Calculated properties

* Mg2Ni3O8 [C2/m, No. 12]: B3PW91 calculated band gap 2.84 eV
* K2AgAuS2 [P-6m2, No. 187]: HSE (remark: doubtful: differences from other cells or methods may come from unequal k-meshes, smearings or other settings) lowest optical phonon at the zone centre (negative if imaginary) -86.78 cm⁻¹
* SrGaAlS4 [P4/nbm]: GGA-PBEsol (remark: without LO-TO splitting) highest zone-center phonon frequency 479 cm-1
* VMnIrNi [Pmmm, No. 47]: N12 (remark: doubtful: it includes the strain energy of another functional's geometry) formation energy -0.30 eV/atom